First-principles data

* FeB-type zirconium monogermanide, Ta at the Zr position (TaZr), 1 in 16: N12 (remark: doubtful: it includes the strain energy of another functional's geometry) substitution energy 1.50 eV